Calculated properties

r²SCAN run on interstitial Fe solute atom in hydrogenated amorphous silicon carbonitride SiCN:H (39% H), charge +3, mean over cells' lowest sites (remark: the glass is a bond-switching model; charge or spin leaves the guest in some cells; an electronic state is unsure) finished: Bader charge of Fe = 1.32 e, net spin moment = 4 μB
r²SCAN with half a core hole run on amorphous In-Ga oxide (In:Ga = 1:5), mean spectrum of 8 random O atoms, defect-free, quenched sample 7, 1 eV broadening, energy scale calibrated to ZnO's measured peak (remark: such values missed their lab check; a learned potential made the glass) finished: onset of the O K-edge absorption (where the cross-section reaches 0.25 Mb) = 532.29 eV, centroid of the O K-edge absorption (over 528 to 548 eV) = 539.34 eV, peak energy of the O K-edge absorption (1st of 2 peaks) = 535.0 eV, peak energy of the O K-edge absorption (2nd of 2 peaks) = 539.0 eV
HSE06 ΔSCF on r²SCAN geometries run on alpha-quartz silicon(IV) oxide (space group P3_221), Zr_Si–K_i center, charge +1, atom: K with 8 O at 2.43 to 2.96 Å and 5 Si at 2.99 to 3.13 Å, part of the defect (remark: such values missed their lab check, which had only other elements) finished: core-level K 2p binding-energy shift (relative to interstitial K at charge +1) = -0.11 eV
HISS run on Si substituting for C near the interface of nitrided SiO2 with 4H-SiC(11-20), 5.3 Å into the 4H-SiC from interface 2, at a site bonded to 4 Si (remark: one site in one model; shallow levels aren't counted) finished: stable charge with the Fermi level at the VBM of 4H-SiC = 1 e, stable charge with the Fermi level at the CBM of 4H-SiC = 0.00 e
HSE06//r²SCAN+rVV10 run on initially bare GaN(10-10), after replacing 6.1 N per nm² by 3 F each, reaction N(surface) + 3/2 F2(g) → 3 F(surface) + 1/2 N2(g), 0.99 nm² cell (remark: not checked against measurements; a rebuilt layer, which a real surface needn't reach) finished: mean reaction energy (from zero up to this coverage) = -10.44 eV
HSE06 on r²SCAN+rVV10 geometries run on 1L-GaSe on polar 1L-CuBiP2Se6, √3×√3 on 1×1 cells, rotated by 30°, the polar layer strained to fit, the polar layer's dipole away from GaSe, which lies on its side without the Cu (remark: not checked against measurements) finished: calculated band gap = 2.16 eV
rev-vdW-DF2//r²SCAN+rVV10 run on FeCl2 bulk (space group C2/m), etch reaction FeCl2(s) + 2 CH4(g) → Fe(CH3)2(g) + 2 HCl(g) (remark: only r2SCAN+rVV10 has a lab check's verdict) finished: overall reaction energy per atom removed = 5.96 eV
r²SCAN on HSE06 geometries run on HfZrO4 (space group Pc), La on Hf's site next to a vacancy of O, polar orthorhombic phase, Hf and Zr in alternate (001) planes, charge -2, spin 1/2, on the O site with 2 Hf and 1 Zr at a mean 2.11 Å, about C1 symmetry, nucleus: Zr with 7 O at 2.00 to 2.29 Å, with the most spin (remark: hardly checked against measurements for such a metal; much of the isotropic part may be the PAW potential's error; the isotropic part is numerically unsure by about 3 MHz; the orbital term is left out, and may be large; the isotropic part lacks core polarization; in a test radical the isotropic part was over 25% off the all-electron value) finished: isotropic ⁹¹Zr hyperfine coupling a = 19.2 MHz